When wurtzite-derived MoN4Zn3 (biaxial ε_∥ = -1%, (001) plane) is calculated with PBEsol, the static dielectric constant is 14.4. We ran N12 on BaFNaTe (No. 129) and found that its static dielectric constant is 12.3. When O6ScSr2Ta (No. 148) is calculated with r2SCAN, the static dielectric constant is 40.2. We ran PBEsol on Ba2Bi2O2S3 (C2/m) (-0.75% biaxial strain in the (100) plane) and found that its static dielectric constant is 37.2. We ran r2SCAN+D3(BJ)-ATM on BaLa4O10SrZn2 (No. 97) and found that its static dielectric constant is 42.3. We ran PBEsol on O6Ti2Zr (No. 8) and found that its static dielectric constant is 34.6. We ran PBEsol on In2GaAl2N5 (I-4m2) (remark: doubtful) and found that its static dielectric constant is 11.4. When Br3ClH3I2Li3 (No. 8) is calculated with PBEsol, the static dielectric constant is 6.2. We ran PBEsol on CaCl8SrZn2 (No. 82) (+5.4% [001]/[110] shear strain) and found that its static dielectric constant is 9.6. When OS3Si2 (No. 5) is calculated with r2SCAN, the static dielectric constant is 6.3. We ran PBEsol on AgCuMgSe4Si (No. 82) (remark: doubtful) and found that its static dielectric constant is 10.6. We ran r2SCAN on BaC2 (No. 12) (in the unit cell of CaC2) (remark: doubtful: a control may not isolate what it is meant to, or may not be quite as described) and found that its static dielectric constant is 8.7. We ran r2SCAN on B-O5Ta2 (biaxial ε_∥ = -1.5%, (001) plane) and found that its static dielectric constant is 29.2. In the lab, unstrained O5Ta2 (phase not stated) shows a static permittivity of 27 (293 K). We ran PBEsol on BeLiVO4 (I-4) (+1.5% biaxial strain in the (100) plane) and found that its static dielectric constant is 7.8. When BaGe2O5 (No. 2) is calculated with PBEsol, the static dielectric constant is 14.7. We ran r2SCAN on ordered SrTe0.25Se0.75 (No. 166) and found that its static dielectric constant is 10.6.